r²SCAN with HSE06 band edges gives Ga-site Hf in zinc-blende gallium(III) arsenide (#216) (remark: spin-orbit coupling matters here, and is left out; less sure for a partly filled d or f shell; this method missed its lab check) a (+/0) level relative to the valence band maximum of 1.27 eV and a (+/0) level's depth below the conduction band minimum of 0.09 eV.

r²SCAN+rVV10 predicts that the reaction Si-O + HCl → Si-Cl + H-O of one molecule with one Si-O bond in porous organosilicate glass (SiCOH) with two methyl groups to three Si (modelled as Si27C18O45H54) (at one 1.63 Å bond picked for a low transition state, with the attacked Si bonded to 3 O and 1 C, and the leaving O to 2 Si at an angle of 144° to the bond) (remark: barely checked against measurements; the glass is a bond-switching model; probably about 0.2 eV too low, to judge by coupled cluster on molecules) has a barrier height ΔE‡ relative to the infinitely separated molecule and glass of 0.88 eV and a reaction barrier measured from the molecule's most stable state beside the bond of 1.21 eV.

DD-r²SCAN predicts that an O-site vacancy in InGaZnO4 (IGZO) (#10) (ordered-cation cell, O site, neighbours 1 Ga + 3 In, d_avg = 2.15 Å, M = 0 μB (q = +2), M = 1 μB (q = +1), metastable at q = +1) (remark: one charge is never the lowest (negative U); from an extrapolated curve; such barriers missed their lab check, and real ones can be far lower) has a classical barrier to electron trapping by the defect in charge state +2, from configuration-coordinate curves of 0.02 eV, an electron capture barrier from Marcus theory (initial charge state +2) of 0.02 eV and a Marcus barrier for hole capture in charge state +1 of 1.54 eV.

RPBE//rev-vdW-DF2 gives NiCp(NO) adsorbed on Ni-terminated δ-Ni2Si(100) (axes b < a < c) (remark: the same calculation in rev-vdW-DF2 missed its lab check on binding energies) a harmonic Gibbs free energy of adsorption at 10 Pa and 200 °C of -0.02 eV, a harmonic Gibbs free energy of adsorption at 10 Pa and 300 °C of 0.26 eV and a harmonic Gibbs free energy of adsorption at 10 Pa and 400 °C of 0.53 eV.